compound & method & remark & activation energy along the proposed path, from the adsorbed reactant [eV] \\
\hline
bond scission in adsorbed MoO(N(CH$_3$)$_2$) yielding the adsorbates MoO and N(CH$_3$)$_2$ on the Mo(110) facet & optB88-vdW//rev-vdW-DF2 & the same calculation in rev-vdW-DF2 missed its lab check; no saddle, as the path falls straight to the products & 0.54 \\